Within DD-PBE0 on HSE06 geometries, the S-N pair (S_O–N_O) in monoclinic Ga2O3 (charge 0, spin 1/2, on the O site with 3 Ga at a mean 1.91 Å and the O site with 3 Ga at a mean 1.87 Å, about C1 symmetry, nucleus: Ga with 3 O at 1.84 to 1.87 Å and 1 N at 1.89 Å, 1.89 Å from the atom with the most spin) (remark: this charge is never the stable one) is found to have a quadrupole coupling eQVzz/h of ⁶⁹Ga of 15.3 MHz and a net spin on the atom (in its Voronoi cell) of -0.001 electrons.